Calculated properties

At the r²SCAN+rVV10 level, a surface O atom (bonded to 3 Zn, and to Al of the adsorbate; 0.8 Å below the adsorbate-free surface's top heavy atom) beside the adsorbed product of the step AlMe2* → AlMe* + Me* (earlier: AlMe3 monomer dissociates at its bond to Me) on bare wurtzite ZnO(10-10) surface (areal coverage of 0.75 per square nanometer) (remark: the product may have lower forms) shows a d_min(O–Zn) of 1.95 angstrom, a longest O–Zn bond length of 2.02 angstrom and a d(O–Al_ads) of 1.83 angstrom.